First-principles data

formula; symmetry; system; theory; remark; result
tetragonal MgAl2SiN4; No. 121; -; r2SCAN; -; high-frequency dielectric constant ε∞ (r2SCAN) 4.21
cubic SrCa3O4; No. 221; -; r2SCAN; -; "mass per unit volume 3.83 g/cm³; energy above the lowest-energy combination of other phases 45 meV/atom; energy of cohesion 5.54 eV per atom"
rhombohedral ZnHfTaN3; No. 160; -; HSE06; -; calculated band gap 0.73 eV
rhombohedral ScRhSe3; No. 161; temperature: 600, bands: hse06, doping: 21; Boltzmann transport at a constant relaxation time (r²SCAN's bands fitted to HSE06's, with spin-orbit coupling); -; "Seebeck coefficient at 600 K and a hole concentration of 10²¹ cm⁻³ in the constant relaxation time approximation 91 μV/K; inertial (conductivity) effective mass at 10²¹ holes/cm³ and 600 K 1.49 m_e; p-type Fermi surface complexity factor Nv*K* (10²¹ cm⁻³, 600 K) 1.1; p-type PF_max (600 K, τ = 10 fs) 13.9 μW/(cm K²); p-type PF_max (best axis, 600 K, τ = 10 fs) 24.7 μW/(cm K²); thermoelectric power factor (PF) anisotropy ratio, best/worst axis, with hole doping optimised for the best axis (T = 600 K) 2.2"
monoclinic BeCN2; No. 9; -; rev-vdW-DF2; -; net magnetic moment μ 0.00 μB/atom
monoclinic MgFe2As2 (10-1); No. 13; -; r2SCAN; -; work function Φ 4.01 eV
rhombohedral Ba2SrPd2; No. 148; -; r2SCAN; -; net magnetic moment μ 0.00 μB/atom
rhombohedral YO; No. 166; -; anisotropic Eliashberg theory in r²SCAN; -; anisotropic Eliashberg Tc (r2SCAN, with any spin-orbit correction) 0.0 K
tetragonal MnFeRh2; No. 123; -; r2SCAN; -; "mass per unit volume 9.51 g/cm³; energy above the lowest-energy combination of other phases -7 meV/atom; energy of cohesion 5.05 eV per atom; DOS at EF 0.24 per eV per atom"
tetragonal W7N; No. 87; -; r2SCAN; -; net magnetic moment μ 0.00 μB/atom
CsCrTiV2O8; Cm; -; r²SCAN+U; the magnetic order is undecided; "max. atomic moment 2.39 μ_B; μ_0M_s 0.38 T; energy change from FM to the most stable non-FM ordering 0.2 meV per magnetic atom"
NaCa2GdFe4Ti8O24; Pm; -; r²SCAN+U; -; cell volume per atom 10.7 Å³ per atom
monoclinic SrVF5; No. 14; -; r²SCAN+U; -; "shear modulus 31 GPa; modulus of elasticity 79 GPa"
B20 OsSi; -; temperature: 300; r2SCAN; -; "phonon thermal conductivity κph in the direction where it is highest, from the Boltzmann equation with r2SCAN at 300 K 17.08 W/m-K; lattice contribution to the thermal conductivity at 300 K (directional average, single isotope per element, r2SCAN + BTE) 17.36 W/m-K; τ_4ph⁻¹/τ_tot⁻¹ for heat-carrying modes (r2SCAN-BTE, T = 300 K) 5.0 %; thermal-conductivity-weighted median phonon mean free path at 300 K from r2SCAN BTE calculations 50.5 nm; BTE-calculated LTC along the a axis at 300 K using r2SCAN 17.08 W/m-K; r2SCAN lattice thermal conductivity κL in the b direction at 300 K from the phonon Boltzmann equation 17.08 W/m-K"
monoclinic SnAs; No. 12; -; r²SCAN+rVV10; -; net magnetic moment μ 0.00 μB/atom
Ta2Mo2C3; C2/m; -; r2SCAN; -; "shear modulus 143 GPa; modulus of elasticity 360 GPa"